Simulation summary

| Compound | Space group | System | Method | Result |
|---|---|---|---|---|
| mercury cadmium sulfide HgCd3S4 | P3m1, #156 | - | DFT (PBE) | mass per unit volume 5.249 g/cm³; average nearest-neighbor distance 2.574 Å; a 4.212 Å; unit-cell parameter c 13.71 Å; Cd-site bond length averaged over the 4 nearest neighbours 2.572 Å |
| silver indium scandium oxide Ag2InScO4 | P-3m1, #164 | ε_biax = +1% in the (0001) plane | HSEsol | calculated lowest direct band-gap energy E_dir 3.088 eV |
| Ge3SiO8 | P2, #3 | ε_biax = -2.25% in the (100) plane | WC | calculated lowest direct band-gap energy E_dir 2.831 eV |
| Zn3SeTe2 | Cmc2_1, #36 | - | SevenNet-l3i5 (machine-learned potential) | isotropic shear modulus μ (Hill approximation) 19.66 GPa; VRH Young's modulus 51.92 GPa |